First-principles data

When CoPtSi2 [Pmc2_1] is calculated with PBEsol, the average DOS within approximately ±0.2 eV of the Fermi level is 0.226 states/eV per atom.

We ran PBEsol on alpha-Sr2CrO4 [I4/mmm] and found that its average DOS within approximately ±0.2 eV of the Fermi level is 0.371 states/eV per atom, its spin polarization P close to the Fermi level is 89.82 % and its maximum atom-resolved spin moment is 1.475 μ_B.

We ran r2SCAN on the Au2Ag (0001) surface [P-3m1] (21.1 Å film) and found that its average DOS within approximately ±0.2 eV of the Fermi level is 0.272 states/eV per atom.

We ran PBEsol on the L12 AlFe3 (111) surface (4.2 Å film) and found that its average DOS within approximately ±0.2 eV of the Fermi level is 1.150 states/eV per atom, its spin polarization P close to the Fermi level is -55.32 % and its maximum atom-resolved spin moment is 2.386 μ_B.

We ran LDA on the MoCu2Al (110) surface [P4/mmm] (7.9 Å film) and found that its average DOS within approximately ±0.2 eV of the Fermi level is 0.480 states/eV per atom.

When the Ru2NiAl3 (100) surface [Cmmm] (4.1 Å film) is calculated with PBE, the average DOS within approximately ±0.2 eV of the Fermi level is 0.954 states/eV per atom.

Experimentally, Fe0.5Co0.5 (alloy) has an ordered moment of 2.9 μB (for Fe, neutron diffraction). We ran PBEsol on CoFe [P2_1/m] and found that its average DOS within approximately ±0.2 eV of the Fermi level is 0.902 states/eV per atom, its mean magnitude of the group velocity on the Fermi surface is 3.276 10⁵ m/s, its spin polarization P close to the Fermi level is -62.59 % and its maximum atom-resolved spin moment is 2.552 μ_B.

We ran LDA on the (110) surface of MnCoPtNi [Pmm2] (8.5 Å film) and found that its average DOS within approximately ±0.2 eV of the Fermi level is 1.288 states/eV per atom, its spin polarization P close to the Fermi level is -25.52 % and its maximum atom-resolved spin moment is 3.653 μ_B.

When Zr4PtZn [C2/m] is calculated with PBE, the average DOS within approximately ±0.2 eV of the Fermi level is 0.691 states/eV per atom.

When the Si3C (11-20) surface [R3m] (13.2 Å film) is calculated with PBEsol, the average DOS within approximately ±0.2 eV of the Fermi level is 0.251 states/eV per atom.

When the MoRuSi (110) surface [F-43m] (4.1 Å film) is calculated with PBEsol, the average DOS within approximately ±0.2 eV of the Fermi level is 0.913 states/eV per atom.

When the InSn (10-10) surface [P6_3/mmc] (15.9 Å film) is calculated with revPBE, the average DOS within approximately ±0.2 eV of the Fermi level is 0.560 states/eV per atom.

When the MnP-type PtSi (001) surface (5.9 Å film) is calculated with PBEsol, the average DOS within approximately ±0.2 eV of the Fermi level is 0.530 states/eV per atom.

When the orthorhombic CuS (001) surface [Cmcm] (5.5 Å film) is calculated with PBE, the average DOS within approximately ±0.2 eV of the Fermi level is 0.649 states/eV per atom.

We ran PW91 on a (010)-oriented film of ordered Ta0.5Nb0.5 (about 14 Å thick ({110} on the underlying cubic axes), with Ti for the outermost Nb) and found that its average DOS within approximately ±0.2 eV of the Fermi level is 1.520 states/eV per atom.

When the TiWRu2 (110) surface [P4/mmm] (8.4 Å film) is calculated with r2SCAN, the average DOS within approximately ±0.2 eV of the Fermi level is 0.826 states/eV per atom.

When Pd2GeSi [Pmn21] is calculated with PBE, the average DOS within approximately ±0.2 eV of the Fermi level is 0.251 states/eV per atom.

When the CoNi2Al3 (100) surface [Cmmm] (6.1 Å film) is calculated with PBE, the average DOS within approximately ±0.2 eV of the Fermi level is 0.505 states/eV per atom.

When TaSe2 [P63/mmc] is calculated with PBE+D3(BJ), the average DOS within approximately ±0.2 eV of the Fermi level is 0.813 states/eV per atom.

We ran PBEsol on the WPtPd (100) surface [Imm2] (4.1 Å film) and found that its average DOS within approximately ±0.2 eV of the Fermi level is 1.015 states/eV per atom.

We ran PBE on the CaNi2As2 (100) surface [I4/mmm] (4.1 Å film) and found that its average DOS within approximately ±0.2 eV of the Fermi level is 0.551 states/eV per atom.

We ran PBEsol on a (001) slab of eta carbide (Fe2C) (5.6 Å film) and found that its average DOS within approximately ±0.2 eV of the Fermi level is 0.887 states/eV per atom, its spin polarization P close to the Fermi level is -56.82 % and its maximum atom-resolved spin moment is 2.111 μ_B.

When the CoPt (001) surface [Pmma] (9.1 Å film) is calculated with PBEsol, the average DOS within approximately ±0.2 eV of the Fermi level is 1.246 states/eV per atom, the spin polarization P close to the Fermi level is -67.12 % and the maximum atom-resolved spin moment is 1.967 μ_B.

When a freestanding sheet of CuSnO2 [P4mm] (3 layers) is calculated with LDA (remark: doubtful), the average DOS within approximately ±0.2 eV of the Fermi level is 0.315 states/eV per atom.